First-principles data

HSE06 hybrid DFT run on CaMnO2 in P4/mmm, ↑↓↑↓ spin order finished: largest spin moment on one atom = 3.422 μB
DFT-LDA run on FeIr3 in Pm-3m, ε = +1.6% along [001], all other strain components zero finished: theoretical band gap = 0.00 eV
OFR2 run on ZrSnPt2Se8 in C2/m finished: hole mass (harmonic mean over directions) = 0.487 m_e
r2SCAN meta-GGA run on Zr2VCo2Cu in C2/m finished: lattice constant a = 8.170 Å, lattice constant b = 5.084 Å, lattice constant c = 5.067 Å, density = 7.926 g/cm³, mean distance to the nearest neighbour = 2.550 Å
HSEsol run on Pb3ZnSe4 in P-43m finished: theoretical band gap = 0.39 eV
SCAN run on lead pyrotantalate in C2/m finished: mean electron mass = 0.99 electron masses
r2SCAN meta-GGA run on dicerium trioxide in P-3m1, ε_biax = -4.5% in the (11-20) plane finished: net moment = 0.40 μB per atom
r2SCAN meta-GGA run on MnReB8 in P2/m, on the lattice of MnFeB8 finished: mean distance to the nearest neighbour = 1.748 Å, mean distance from the Re site to its 12 nearest neighbours = 2.187 Å
DFT-LDA run on Hf2MoSnTe6S2 in P2/m finished: theoretical band gap = 0.00 eV
HSE06 hybrid DFT run on AlB2N2Sb in Imm2 (remark: doubtful: it relaxed to a cell whose proportions differ from the given one's by over 8%) finished: energy of formation = -0.36 eV per atom
GGA-PBEsol run on Mg2Mn2S3Te in Cm, ↑↑ spin arrangement finished: largest spin moment on one atom = 4.329 μB
r2SCAN-L run on HfTiRhAu3 in P4mm finished: energy of formation = -0.56 eV per atom